Computed values

Task: estimate the r2SCAN+rVV10 result for a single Ir adatom at a close-packed step on the Ni(100) surface (remark: this method missed its lab check on barriers; the adatom is metastable, as it's lower once it enters or rearranges the surface).
Answer: upper-terrace diffusion barrier (hopping) 1.173 eV, E_a for hopping along the step foot 0.638 eV, E_a for step descent by hopping (initial state at the upper step edge) 1.779 eV, ESB for a descending hop (descent transition state relative to terrace transition state) 0.767 eV, step-edge exchange barrier for downward transport, referenced to the adatom at the upper edge 0.743 eV and ES barrier for descent by exchange, E_saddle(step) − E_saddle(terrace) -0.270 eV

Task: estimate the RPBE result for Mg/Mg(0001), single adatom at an A-type step (remark: the same calculation in r2SCAN+rVV10 missed its lab check on barriers).
Answer: upper-terrace diffusion barrier (hopping) 0.031 eV, E_a for hopping along the step foot 0.220 eV, E_a for step descent by hopping (initial state at the upper step edge) 0.071 eV, ESB for a descending hop (descent transition state relative to terrace transition state) 0.019 eV, step-edge exchange barrier for downward transport, referenced to the adatom at the upper edge 0.006 eV and ES barrier for descent by exchange, E_saddle(step) − E_saddle(terrace) -0.046 eV

Q: What does RPBE give for a single Cu adatom at a close-packed step of Pd(100) (remark: the same calculation in r2SCAN+rVV10 missed its lab check on barriers; the slab's magnetism may be an artefact)?
A: The upper-terrace diffusion barrier (hopping) is 0.610 eV, the E_a for hopping along the step foot is 0.431 eV, the E_a for step descent by hopping (initial state at the upper step edge) is 0.771 eV, the ESB for a descending hop (descent transition state relative to terrace transition state) is 0.191 eV, the step-edge exchange barrier for downward transport, referenced to the adatom at the upper edge is 0.668 eV and the ES barrier for descent by exchange, E_saddle(step) − E_saddle(terrace) is 0.088 eV.

Q: What does RPBE give for a single Sb adatom at a close-packed step on the Nb(110) surface (remark: the same calculation in r2SCAN+rVV10 missed its lab check on barriers; the slab's magnetism may be an artefact)?
A: The upper-terrace diffusion barrier (hopping) is 0.311 eV, the E_a for hopping along the step foot is 0.534 eV, the E_a for step descent by hopping (initial state at the upper step edge) is 0.973 eV, the ESB for a descending hop (descent transition state relative to terrace transition state) is 0.671 eV, the step-edge exchange barrier for downward transport, referenced to the adatom at the upper edge is 0.716 eV and the ES barrier for descent by exchange, E_saddle(step) − E_saddle(terrace) is 0.414 eV.

Task: estimate the RPBE result for a single Zr adatom at a close-packed step on the Ir(100) surface (remark: the same calculation in r2SCAN+rVV10 missed its lab check on barriers).
Answer: upper-terrace diffusion barrier (hopping) 0.950 eV, E_a for hopping along the step foot 0.644 eV, E_a for step descent by hopping (initial state at the upper step edge) 1.612 eV, ESB for a descending hop (descent transition state relative to terrace transition state) 0.817 eV, step-edge exchange barrier for downward transport, referenced to the adatom at the upper edge 1.380 eV and ES barrier for descent by exchange, E_saddle(step) − E_saddle(terrace) 0.585 eV

Task: estimate the PBEsol result for an individual Sb adatom at the Al(111) B-step with triangular microfacets (remark: the same calculation in r2SCAN+rVV10 missed its lab check on barriers).
Answer: upper-terrace diffusion barrier (hopping) 0.185 eV, E_a for hopping along the step foot 0.563 eV, E_a for step descent by hopping (initial state at the upper step edge) 0.437 eV and ESB for a descending hop (descent transition state relative to terrace transition state) 0.105 eV

Q: What does r2SCAN+rVV10 give for an individual Ta adatom at the Os(0001) B-step with triangular microfacets (remark: this method missed its lab check on barriers)?
A: The upper-terrace diffusion barrier (hopping) is 0.638 eV, the E_a for hopping along the step foot is 0.945 eV, the E_a for step descent by hopping (initial state at the upper step edge) is 1.219 eV, the ESB for a descending hop (descent transition state relative to terrace transition state) is 0.799 eV, the step-edge exchange barrier for downward transport, referenced to the adatom at the upper edge is 1.109 eV and the ES barrier for descent by exchange, E_saddle(step) − E_saddle(terrace) is 0.689 eV.